## amorphous In-Ga-Zn oxide (In:Ga:Zn = 2:1:2), O atom (bonded to 1 In, 1 Ga and 2 Zn; 3.31 Å from the defect) at an O vacancy with one H 3.5 Å away (charge -1; as H on metal; the missing O was bonded to 2 In and 1 Zn; the metals nearest to the vacant site are In at 1.6 Å, Zn at 1.7 Å, Zn at 1.8 Å, In at 3.6 Å and Zn at 4.0 Å)
r2SCAN results
remark: not checked against measurements; a learned potential made the glass; metals trap two of the electrons, and in HSE06 such forms are almost never as stable as charge +1; without the cell's charged background, about 0.2 eV higher per unit of positive charge; with the core hole its sign may differ
O 1s XPS binding energy shift (initial-state approximation) referenced to the mean of all O sites in the defect-free film: 0.04 eV
initial-state ΔBE(O 1s) vs. the same atom without the defect: 0.00 eV

## amorphous phase of In-Ga-Zn-O with 2:1:3 cation stoichiometry, O atom (bonded to 1 In, 1 Ga and 2 Zn; 2.74 Å from the defect) at an O vacancy (charge +2; the missing O was bonded to 2 In and 1 Zn; nearest metals Zn at 2.4 Å, Zn at 2.6 Å, In at 2.7 Å, In at 3.0 Å and In at 3.1 Å)
r2SCAN results
remark: not checked against measurements; a learned potential made the glass; without the cell's charged background, about 0.2 eV higher per unit of positive charge; with the core hole its sign may differ
O 1s XPS binding energy shift (initial-state approximation) referenced to the mean of all O sites in the defect-free film: 0.64 eV
initial-state ΔBE(O 1s) vs. the same atom without the defect: 0.15 eV

## amorphous In-Zn mixed oxide with a molar In-to-Zn ratio of 1:2, O atom (bonded to 2 In and 2 Zn; 3.07 Å from the defect) at an O vacancy holding one H (charge -1; as H on metal; the missing O was bonded to 5 Zn; nearest metals Zn at 1.8 Å, Zn at 1.9 Å, Zn at 2.1 Å, Zn at 2.2 Å and Zn at 2.3 Å)
r2SCAN results
remark: not checked against measurements; a learned potential made the glass; it may ionize in a larger cell; metals trap two of the electrons, and in HSE06 such forms are almost never as stable as charge +1; without the cell's charged background, about 0.2 eV higher per unit of positive charge; with the core hole its sign may differ
O 1s XPS binding energy shift (initial-state approximation) referenced to the mean of all O sites in the defect-free film: 0.14 eV
initial-state ΔBE(O 1s) vs. the same atom without the defect: 0.01 eV

## amorphous In-Ga mixed oxide with a molar In-to-Ga ratio of 1:5, O atom (bonded to 3 Ga; 2.84 Å from the defect) at an O vacancy holding one H (charge +1; as H on metal; the missing O was bonded to 1 In and 2 Ga; nearest metals Ga at 1.9 Å, Ga at 2.1 Å, In at 2.2 Å, Ga at 3.6 Å and Ga at 3.6 Å)
r2SCAN results
remark: not checked against measurements; a learned potential made the glass; without the cell's charged background, about 0.2 eV higher per unit of positive charge; with the core hole its sign may differ
O 1s XPS binding energy shift (initial-state approximation) referenced to the mean of all O sites in the defect-free film: 0.32 eV
initial-state ΔBE(O 1s) vs. the same atom without the defect: 0.12 eV

## amorphous In-Ga mixed oxide with a molar In-to-Ga ratio of 3:1, O atom (bonded to 4 In; 2.91 Å from the defect) at an O vacancy (charge 0; the missing O was bonded to 3 In and 1 Ga; nearest metals In at 1.5 Å, In at 2.4 Å, Ga at 2.5 Å, In at 2.6 Å and In at 2.8 Å)
r2SCAN results
remark: not checked against measurements; a learned potential made the glass; it may ionize in a larger cell; includes a lasting rearrangement of the glass; with the core hole its sign may differ
O 1s XPS binding energy shift (initial-state approximation) referenced to the mean of all O sites in the defect-free film: -0.06 eV
initial-state ΔBE(O 1s) vs. the same atom without the defect: -0.34 eV

## amorphous In-Ga-Zn oxide (In:Ga:Zn = 1:2:1), O atom (bonded to 1 In and 3 Zn; 3.22 Å from the defect) at an O vacancy holding one H (charge -1; as H on metal; the missing O was bonded to 2 In, 1 Ga and 1 Zn; nearest metals Zn at 1.9 Å, In at 2.3 Å, In at 2.3 Å, Ga at 2.5 Å and In at 3.4 Å)
r2SCAN results
remark: not checked against measurements; a learned potential made the glass; it may ionize in a larger cell; metals trap two of the electrons, and in HSE06 such forms are almost never as stable as charge +1; without the cell's charged background, about 0.2 eV higher per unit of positive charge; with the core hole its sign may differ
O 1s XPS binding energy shift (initial-state approximation) referenced to the mean of all O sites in the defect-free film: 0.39 eV
initial-state ΔBE(O 1s) vs. the same atom without the defect: 0.02 eV

## amorphous Ga-Zn oxide (Ga:Zn = 2:1), O atom (bonded to 2 Ga and 1 Zn; 2.76 Å from the defect) at an O vacancy (charge 0; the missing O was bonded to 3 Ga; nearest metals Ga at 1.4 Å, Ga at 2.2 Å, Ga at 2.8 Å, Zn at 3.3 Å and Ga at 3.3 Å)
r2SCAN results
remark: not checked against measurements; a learned potential made the glass; with the core hole its sign may differ
O 1s XPS binding energy shift (initial-state approximation) referenced to the mean of all O sites in the defect-free film: 0.03 eV
initial-state ΔBE(O 1s) vs. the same atom without the defect: 0.30 eV

## amorphous InGaZnO4 (cooled at 3 K/ps), O atom (bonded to 2 In and 1 Ga; 3.35 Å from the defect) at an O vacancy with one H 2.4 Å away (charge -1; as H on metal; the missing O was bonded to 2 Ga and 1 Zn; the metals nearest to the vacant site are Zn at 1.4 Å, Ga at 1.4 Å, Ga at 2.0 Å, Zn at 3.4 Å and Zn at 3.7 Å)
r2SCAN results
remark: not checked against measurements; a learned potential made the glass; it may ionize in a larger cell; metals trap two of the electrons, and in HSE06 such forms are almost never as stable as charge +1; without the cell's charged background, about 0.2 eV higher per unit of positive charge; with the core hole its sign may differ
O 1s XPS binding energy shift (initial-state approximation) referenced to the mean of all O sites in the defect-free film: -0.08 eV
initial-state ΔBE(O 1s) vs. the same atom without the defect: 0.05 eV

## amorphous phase of In-Ga-Zn-O with 4:1:1 cation stoichiometry, O atom (bonded to 2 In and 1 Ga; 3.74 Å from the defect) at interstitial H (charge -1; as a hydroxyl; nearest metals In at 2.4 Å, Ga at 2.5 Å, In at 2.5 Å, In at 2.6 Å and Zn at 2.7 Å)
r2SCAN results
remark: not checked against measurements; a learned potential made the glass; it may ionize in a larger cell; metals trap two of the electrons, and in HSE06 such forms are almost never as stable as charge +1; includes a lasting rearrangement of the glass; without the cell's charged background, about 0.2 eV higher per unit of positive charge; with the core hole its sign may differ
O 1s XPS binding energy shift (initial-state approximation) referenced to the mean of all O sites in the defect-free film: -0.03 eV
initial-state ΔBE(O 1s) vs. the same atom without the defect: 0.05 eV

## amorphous In-Ga mixed oxide with a molar In-to-Ga ratio of 1:2, O atom (bonded to 2 In and 2 Ga; to 1 In and 2 Ga without the defect; 3.28 Å from the defect) at an O vacancy holding one H (charge -1; as H on metal; the missing O was bonded to 2 In and 1 Ga; nearest metals In at 1.9 Å, In at 1.9 Å, Ga at 1.9 Å, In at 3.3 Å and Ga at 3.5 Å)
r2SCAN results
remark: not checked against measurements; a learned potential made the glass; metals trap two of the electrons, and in HSE06 such forms are almost never as stable as charge +1; without the cell's charged background, about 0.2 eV higher per unit of positive charge; with the core hole its sign may differ
O 1s XPS binding energy shift (initial-state approximation) referenced to the mean of all O sites in the defect-free film: 0.33 eV
initial-state ΔBE(O 1s) vs. the same atom without the defect: -0.11 eV

## amorphous phase of In-Ga-Zn-O with 3:1:1 cation stoichiometry, O atom (neighbours In at 2.09 Å (which has 6 O), In at 2.21 Å (5 O), In at 2.22 Å (6 O), Zn at 2.37 Å (5 O); 2.62 Å from the defect) at an O vacancy with one H 2.2 Å away (charge -1; as H on metal; the missing O was bonded to 2 In and 1 Zn; the metals nearest to the vacant site are In at 1.6 Å, Zn at 1.7 Å, In at 2.4 Å, Ga at 3.3 Å and In at 3.5 Å)
r2SCAN results
remark: not checked against measurements; a learned potential made the glass; it may ionize in a larger cell; metals trap two of the electrons, and in HSE06 such forms are almost never as stable as charge +1; without the cell's charged background, about 0.2 eV higher per unit of positive charge; with the core hole its sign may differ
O 1s XPS binding energy shift (initial-state approximation) referenced to the mean of all O sites in the defect-free film: -0.37 eV
initial-state ΔBE(O 1s) vs. the same atom without the defect: -0.34 eV

## amorphous phase of In-Ga-Zn-O with 2:3:1 cation stoichiometry, O atom (bonded to 3 In; 2.85 Å from the defect) at an O vacancy with one H 2.5 Å away (charge -1; as H on metal; the missing O was bonded to 2 In, 1 Ga and 1 Zn; the metals nearest to the vacant site are In at 1.6 Å, Ga at 1.7 Å, Zn at 2.3 Å, In at 2.6 Å and In at 3.5 Å)
r2SCAN results
remark: not checked against measurements; a learned potential made the glass; metals trap two of the electrons, and in HSE06 such forms are almost never as stable as charge +1; without the cell's charged background, about 0.2 eV higher per unit of positive charge; with the core hole its sign may differ
O 1s XPS binding energy shift (initial-state approximation) referenced to the mean of all O sites in the defect-free film: -0.76 eV
initial-state ΔBE(O 1s) vs. the same atom without the defect: -0.02 eV

## amorphous In-Ga mixed oxide with a molar In-to-Ga ratio of 2:1, O atom (bonded to 3 In and 1 Ga; 3.96 Å from the defect) at interstitial H (charge +1; as a hydroxyl; nearest metals Ga at 2.4 Å, In at 2.6 Å, Ga at 2.8 Å, Ga at 2.9 Å and In at 3.0 Å)
r2SCAN results
remark: not checked against measurements; a learned potential made the glass; without the cell's charged background, about 0.2 eV higher per unit of positive charge; with the core hole its sign may differ
O 1s XPS binding energy shift (initial-state approximation) referenced to the mean of all O sites in the defect-free film: 0.60 eV
initial-state ΔBE(O 1s) vs. the same atom without the defect: 0.04 eV

## amorphous In-Ga mixed oxide with a molar In-to-Ga ratio of 1:1, O atom (bonded to 1 In and 2 Ga; 3.61 Å from the defect) at interstitial H (charge -1; as a hydroxyl; nearest metals Ga at 2.3 Å, Ga at 2.6 Å, In at 2.6 Å, Ga at 2.6 Å and In at 2.7 Å)
r2SCAN results
remark: not checked against measurements; a learned potential made the glass; metals trap two of the electrons, and in HSE06 such forms are almost never as stable as charge +1; includes a lasting rearrangement of the glass; without the cell's charged background, about 0.2 eV higher per unit of positive charge; with the core hole its sign may differ
O 1s XPS binding energy shift (initial-state approximation) referenced to the mean of all O sites in the defect-free film: 0.10 eV
initial-state ΔBE(O 1s) vs. the same atom without the defect: 0.59 eV

## amorphous Ga-Zn mixed oxide with a molar Ga-to-Zn ratio of 1:1, O atom (bonded to 2 Ga and 2 Zn; 3.33 Å from the defect) at interstitial H (charge +1; as a hydroxyl; nearest metals Ga at 2.4 Å, Zn at 2.7 Å, Ga at 2.8 Å, Zn at 2.8 Å and Ga at 3.4 Å)
r2SCAN results
remark: not checked against measurements; a learned potential made the glass; without the cell's charged background, about 0.2 eV higher per unit of positive charge; with the core hole its sign may differ
O 1s XPS binding energy shift (initial-state approximation) referenced to the mean of all O sites in the defect-free film: 0.55 eV
initial-state ΔBE(O 1s) vs. the same atom without the defect: -0.16 eV

## amorphous Ga-Zn mixed oxide with a molar Ga-to-Zn ratio of 5:1, O atom (bonded to 3 Ga; 2.95 Å from the defect) at an O vacancy holding one H (charge +1; as H on metal; the missing O was bonded to 2 Ga and 1 Zn; nearest metals Ga at 1.7 Å, Zn at 2.0 Å, Ga at 2.5 Å, Ga at 2.8 Å and Ga at 3.2 Å)
r2SCAN results
remark: not checked against measurements; a learned potential made the glass; without the cell's charged background, about 0.2 eV higher per unit of positive charge; with the core hole its sign may differ
O 1s XPS binding energy shift (initial-state approximation) referenced to the mean of all O sites in the defect-free film: 0.21 eV
initial-state ΔBE(O 1s) vs. the same atom without the defect: -0.09 eV

## amorphous phase of In-Ga-Zn-O with 1:4:1 cation stoichiometry, O atom (bonded to 3 Ga and 1 Zn; 2.84 Å from the defect) at an O vacancy holding one H (charge +1; as H on metal; the missing O was bonded to 2 Ga; nearest metals Ga at 1.8 Å, Ga at 2.4 Å, Zn at 2.7 Å, Ga at 2.9 Å and Zn at 3.0 Å)
r2SCAN results
remark: not checked against measurements; a learned potential made the glass; without the cell's charged background, about 0.2 eV higher per unit of positive charge; with the core hole its sign may differ
O 1s XPS binding energy shift (initial-state approximation) referenced to the mean of all O sites in the defect-free film: -0.31 eV
initial-state ΔBE(O 1s) vs. the same atom without the defect: 0.32 eV

## amorphous In-Zn mixed oxide with a molar In-to-Zn ratio of 1:5, O atom (bonded to 4 Zn; 3.19 Å from the defect) at an O vacancy holding two H (charge +2; as one H on metal and a hydroxyl; the missing O was bonded to 2 In and 2 Zn; nearest metals Zn at 1.9 Å, Zn at 1.9 Å, In at 2.6 Å, In at 2.9 Å and Zn at 3.3 Å)
r2SCAN results
remark: not checked against measurements; a learned potential made the glass; without the cell's charged background, about 0.2 eV higher per unit of positive charge; with the core hole its sign may differ
O 1s XPS binding energy shift (initial-state approximation) referenced to the mean of all O sites in the defect-free film: 0.02 eV
initial-state ΔBE(O 1s) vs. the same atom without the defect: -0.06 eV

## amorphous phase of In-Ga-Zn-O with 1:3:6 cation stoichiometry, O atom (bonded to 1 In and 2 Zn; 2.84 Å from the defect) at an O vacancy holding one H (charge -1; as H on metal; the missing O was bonded to 4 Zn; nearest metals Zn at 1.6 Å, Zn at 1.8 Å, Zn at 1.8 Å, Zn at 2.3 Å and Zn at 3.1 Å)
r2SCAN results
remark: not checked against measurements; a learned potential made the glass; metals trap two of the electrons, and in HSE06 such forms are almost never as stable as charge +1; without the cell's charged background, about 0.2 eV higher per unit of positive charge; with the core hole its sign may differ
O 1s XPS binding energy shift (initial-state approximation) referenced to the mean of all O sites in the defect-free film: -0.64 eV
initial-state ΔBE(O 1s) vs. the same atom without the defect: -0.27 eV

## amorphous phase of In-Ga-Zn-O with 3:2:1 cation stoichiometry, O atom (bonded to 1 Ga and 2 Zn; to 1 In, 1 Ga and 2 Zn without the defect; 2.84 Å from the defect) at an O vacancy holding one H (charge -1; as H on metal; the missing O was bonded to 1 In, 1 Ga and 2 Zn; nearest metals Ga at 1.8 Å, Zn at 2.1 Å, In at 2.4 Å, Zn at 2.7 Å and Ga at 3.2 Å)
r2SCAN results
remark: not checked against measurements; a learned potential made the glass; it may ionize in a larger cell; metals trap two of the electrons, and in HSE06 such forms are almost never as stable as charge +1; without the cell's charged background, about 0.2 eV higher per unit of positive charge; with the core hole its sign may differ
O 1s XPS binding energy shift (initial-state approximation) referenced to the mean of all O sites in the defect-free film: -0.59 eV
initial-state ΔBE(O 1s) vs. the same atom without the defect: -0.03 eV

## amorphous phase of In-Ga-Zn-O with 1:3:2 cation stoichiometry, O atom (bonded to 2 Ga and 1 Zn; 3.56 Å from the defect) at an O vacancy holding one H (charge +1; as H on metal; the missing O was bonded to 1 Ga and 3 Zn; nearest metals Zn at 1.9 Å, Zn at 1.9 Å, Ga at 2.4 Å, Zn at 3.0 Å and Ga at 3.4 Å)
r2SCAN results
remark: not checked against measurements; a learned potential made the glass; without the cell's charged background, about 0.2 eV higher per unit of positive charge; with the core hole its sign may differ
O 1s XPS binding energy shift (initial-state approximation) referenced to the mean of all O sites in the defect-free film: 0.30 eV
initial-state ΔBE(O 1s) vs. the same atom without the defect: 0.09 eV

## amorphous In-Zn oxide (In:Zn = 2:1), O atom (of a hydroxyl; neighbours In at 2.23 Å (which has 5 O), In at 2.25 Å (5 O), In at 2.29 Å (6 O); H at 0.993 Å; 0.99 Å from the defect) at interstitial H (charge +1; as a hydroxyl; nearest metals Zn at 2.3 Å, In at 2.6 Å, In at 2.7 Å, In at 2.8 Å and In at 3.0 Å)
r2SCAN results
remark: not checked against measurements; a learned potential made the glass; without the cell's charged background, about 0.2 eV higher per unit of positive charge; with the core hole its sign may differ
O 1s XPS binding energy shift (initial-state approximation) referenced to the mean of all O sites in the defect-free film: 0.64 eV
initial-state ΔBE(O 1s) vs. the same atom without the defect: 1.33 eV

## amorphous form of Ga₂O₃, O atom (bonded to 3 Ga; 2.51 Å from the defect) at an O vacancy (charge 0; the missing O was bonded to 3 Ga; nearest metals Ga at 1.4 Å, Ga at 1.5 Å, Ga at 2.8 Å, Ga at 3.2 Å and Ga at 3.3 Å)
r2SCAN results
remark: not checked against measurements; a learned potential made the glass; with the core hole its sign may differ
O 1s XPS binding energy shift (initial-state approximation) referenced to the mean of all O sites in the defect-free film: 0.79 eV
initial-state ΔBE(O 1s) vs. the same atom without the defect: 0.59 eV

## amorphous In-Zn oxide (In:Zn = 1:1), O atom (bonded to 3 In and 1 Zn; 3.26 Å from the defect) at an O vacancy holding one H (charge -1; as H on metal; the missing O was bonded to 1 In and 2 Zn; nearest metals Zn at 1.8 Å, In at 2.4 Å, Zn at 2.4 Å, In at 3.4 Å and Zn at 3.7 Å)
r2SCAN results
remark: not checked against measurements; a learned potential made the glass; it may ionize in a larger cell; metals trap two of the electrons, and in HSE06 such forms are almost never as stable as charge +1; without the cell's charged background, about 0.2 eV higher per unit of positive charge; with the core hole its sign may differ
O 1s XPS binding energy shift (initial-state approximation) referenced to the mean of all O sites in the defect-free film: 0.37 eV
initial-state ΔBE(O 1s) vs. the same atom without the defect: 0.03 eV

## amorphous phase of In-Ga-Zn-O with 5:1:3 cation stoichiometry, O atom (bonded to 2 In and 1 Ga; 3.46 Å from the defect) at an O vacancy with one H 2.4 Å away (charge -1; as H on metal; the missing O was bonded to 2 In, 1 Ga and 1 Zn; the metals nearest to the vacant site are In at 1.5 Å, In at 1.8 Å, Zn at 2.6 Å, Ga at 2.9 Å and Zn at 3.7 Å)
r2SCAN results
remark: not checked against measurements; a learned potential made the glass; it may ionize in a larger cell; metals trap two of the electrons, and in HSE06 such forms are almost never as stable as charge +1; without the cell's charged background, about 0.2 eV higher per unit of positive charge; with the core hole its sign may differ
O 1s XPS binding energy shift (initial-state approximation) referenced to the mean of all O sites in the defect-free film: 0.20 eV
initial-state ΔBE(O 1s) vs. the same atom without the defect: -0.02 eV

## amorphous In-Zn mixed oxide with a molar In-to-Zn ratio of 5:1, O atom (bonded to 1 In and 3 Zn; 3.05 Å from the defect) at interstitial H (charge +1; as a hydroxyl; nearest metals Zn at 2.4 Å, In at 2.6 Å, In at 2.7 Å, In at 2.8 Å and Zn at 2.8 Å)
r2SCAN results
remark: not checked against measurements; a learned potential made the glass; without the cell's charged background, about 0.2 eV higher per unit of positive charge; with the core hole its sign may differ
O 1s XPS binding energy shift (initial-state approximation) referenced to the mean of all O sites in the defect-free film: 0.29 eV
initial-state ΔBE(O 1s) vs. the same atom without the defect: 0.05 eV

## amorphous phase of In-Ga-Zn-O with 1:1:4 cation stoichiometry, O atom (bonded to 4 Zn; 2.99 Å from the defect) at an O vacancy (charge +2; the missing O was bonded to 1 In, 1 Ga and 2 Zn; nearest metals Zn at 2.6 Å, In at 2.6 Å, Ga at 2.7 Å, Zn at 2.8 Å and Ga at 3.2 Å)
r2SCAN results
remark: not checked against measurements; a learned potential made the glass; without the cell's charged background, about 0.2 eV higher per unit of positive charge; with the core hole its sign may differ
O 1s XPS binding energy shift (initial-state approximation) referenced to the mean of all O sites in the defect-free film: 0.46 eV
initial-state ΔBE(O 1s) vs. the same atom without the defect: 0.51 eV